With PBE, we obtain for BaI8 in P2/m a formation energy of -0.57 eV/atom.